[rev-vdW-DF2//r²SCAN+rVV10] hexafluoroacetylacetone (enol) adsorbed on hydroxylated β-Ga2O3(010), with 5.8 terminal OH and 5.8 bridging OH per nm², coverage 0.73 per nm², intact (remark: not checked against measurements): electronic adsorption energy ΔE_ads, exothermic negative = -0.76 eV
[r²SCAN molecular dynamics] OH-covered amorphous HfO2 (6.7 nm⁻²) whose OH was then replaced by Cl at 1.7 nm⁻², recoil ejection of Hf from the surface, kick along the outward normal to the Hf atom, which has 6 Hf-O and 1 Hf-Cl bonds to the surface and lies 3.57 Å below the highest atom, 1.19 nm² cell at 0 K, one trajectory after a recoil of 12.68 eV, the departing fragment being the kicked atoms with any ligands that hung on them, less any that have broken away (remark: may be off, as the trajectory didn't conserve energy well; a learned potential made the glass): M_frag (atomic spheres) at 14.8 fs = 0.00 μ_B, M_frag (atomic spheres) at 31.3 fs = 0.00 μ_B, M_frag (atomic spheres) at 53.8 fs = 0.00 μ_B, M_frag (atomic spheres) at 89.8 fs = 0.00 μ_B, M_frag (atomic spheres) at 151.3 fs = 0.00 μ_B, M_frag (atomic spheres) at 238.3 fs = 0.00 μ_B
[DFT (r2SCAN)] In-Zn-O in the amorphous phase (In:Zn at. ratio 5:1), O atom (bonded to 2 In and 1 Zn; 2.58 Å from the defect) at an O vacancy holding two H (charge 0; as two H on metals; the missing O was bonded to 3 In; nearest metals In at 2.0 Å, In at 2.1 Å, In at 2.2 Å, In at 3.3 Å and Zn at 3.3 Å) (remark: not checked against measurements; a learned potential made the glass; with the core hole its sign may differ): initial-state O 1s core-level binding energy shift relative to the O average in the defect-free film = -0.52 eV, change in the atom's initial-state O 1s binding energy on introducing the defect = 0.31 eV
[DD-PBE0 on HSE06 geometries] β-Si3N4, point defect Os_Si, charge +2, spin 1, about Cs symmetry, nucleus: Si with 4 N at 1.70 to 1.79 Å, 3.17 Å from the atom with the most spin (remark: the ground state is unsure): ∫(ρ↑ − ρ↓) dV over the atom's Voronoi cell = 0.005 electrons
[ωB97X-D3(BJ)] the gas-phase abstraction Ga(C2H5)3 + O → Ga(C2H4)(C2H5)2 + OH: C–H bond distance (reacting bond, first reactant) = 1.10 angstrom, Mayer bond order (MBO) of the reactive C–H bond in the first reactant = 0.97, q(Ga) (Hirshfeld, reactant 1) = 0.50 e, Hirshfeld charge of the reaction-site C atom in the first reactant = -0.13 e
[LAK on r²SCAN geometries] In-Zn-O in the amorphous phase (In:Zn at. ratio 1:2), O atom (bonded to 3 In and 1 Zn; to 4 In without the defect; 3.26 Å from the defect) at interstitial H (charge -1; as H on metal; nearest metals Zn at 1.6 Å, Zn at 1.9 Å, In at 2.2 Å, Zn at 3.0 Å and In at 3.4 Å) (remark: such values missed their lab check; a learned potential made the glass; usually not the lowest form at this charge): ¹⁷O NMR quadrupolar coupling parameter C_Q = 2.07 MHz
[hybrid DFT (HSE06)] rutile TiO2, point defect Ru_Ti, charge 0, spin 1, about D2h symmetry, nucleus: O with 3 Ti at 1.91 to 1.99 Å, 5.39 Å from the atom with the most spin, mean of 4 alike (remark: the sign means little, as η is near 1): eQV_zz/h at the ¹⁷O nucleus = 1.72 MHz, asymmetry parameter η = 0.92
[rev-vdW-DF2] elementary step cyclo[C(CH3)(SiH2)CHCHCHCH]* → cyclo[C(CH3)(SiH)CHCHCHCH]* + H* on Si-terminated HfSi (210), axes b < c < a (remark: this method missed its lab check): transition-state energy relative to the adsorbed reactant = 0.41 eV
[ωB97M-V/SMD//B3LYP-D4 with no outer waters] aqueous [Mn(C5H7O2)(OH)(H2O)2] complex, distorted trigonal bipyramidal, sextet, ligand bound by 2 carbonyl O; ligand, in any protonation state: acetylacetonate: E(HOMO) = -8.344 eV, lowest unoccupied MO energy (orbital may be spatially diffuse) = 0.665 eV, Gibbs energy of solvation in a continuum solvent = -115.0 kJ/mol, total dipole moment = 6.13 D
[DD-r²SCAN] wurtzite GaN (P63mc), Mg_Ga-V_Ga, total magnetic moment 2 μB for q = 0 and 3 μB for q = -1, metastable configuration at q = 0 (remark: may be a broken-symmetry spin state; the spin is unsure): total mass-weighted distortion ΔQ (0/-1) = 1.82 amu^½ Å, peak atomic displacement for the 0/-1 charge-state pair = 0.17 angstrom
[ωB97M-V//r²SCAN+rVV10] fluorinated bixbyite Y2O3(111), with 3.1 F per nm², reaction Y* + 3 F* + 2 Ga(NMe2)3(g) → Y vacancy + YF(NMe2)2(g) + 2 GaF(NMe2)2(g) at a top Y atom (originally bonded to 3 O and 3 F), 1.94 nm² cell (remark: r2SCAN+rVV10 missed its lab check on which materials etch): overall reaction energy per removed atom = 10.52 eV
[rev-vdW-DF2] bare iridium (111) substrate, band of the skeletal bend at CH bonded to two C and Ru (mixed with the bend of CH bonded to two C and Ir; skeletal bend at Ru bonded to five C and three Ir; the higher in wavenumber of 2 such; 2 modes per cell) at the reacting site after the step RuCp2 → Ru(C5H5)* + C5H5*, in-plane cell area of 1.0 nm² (remark: not checked against measurements; the product may have lower forms): IR band intensity per simulation cell (electric field along the surface normal) = 4.7 km/mol
[PW6B95-D3(BJ)//ωB97X-D3(BJ)] gas-phase reaction NbCl5 + HBr → NbBrCl4 + HCl (remark: the same calculation in ωB97M-V missed its lab check on activation energies): ΔH‡ (298 K, singlet path, vs. separated reactants) = 15.0 kJ/mol
[r²SCAN+rVV10] clean GaN(10-10), with one Si atom in the nearest like top site that isn't bonded to the site, reaction NH3(g) → NH2* + H* (dissociative adsorption; NH2 goes to the Ga atom and H to the N atom) at two bonded surface atoms (bare Ga and bare N), 1.32 nm² cell: product-state bond length of the newly formed N–Ga bond = 1.85 angstrom, product-state bond length of the newly formed H–N bond = 1.02 angstrom
[DFT (r2SCAN)] amorphous In-Ga-Zn oxide (In:Ga:Zn = 2:1:2), O atom (bonded to 1 Ga and 2 Zn; to 1 In, 1 Ga and 1 Zn without the defect; 3.29 Å from the defect) at interstitial H (charge -1; as a hydroxyl; nearest metals Zn at 2.4 Å, In at 2.5 Å, Zn at 2.7 Å, In at 2.9 Å and In at 3.0 Å) (remark: such values missed their lab check; a learned potential made the glass; it may ionize in a larger cell; metals trap two of the electrons, and in HSE06 such forms are almost never as stable as charge +1): ¹⁷O NMR quadrupolar coupling parameter C_Q = 5.02 MHz, electric field gradient asymmetry parameter = 0.24
[r²SCAN on r²SCAN+rVV10 geometries] clean (100)-oriented TiN surface, C atom (bonded to 2 H, C and Si) of intact adsorbed Si(nPr)(OMe)3, θ = 0.56 nm⁻² (remark: the hole is probably overscreened in this small cell): final-state Bader charge of C, including the core-hole charge = -1.34 e, adsorbate Bader electron gain in the core-hole state (overstates charge transfer) = 0.42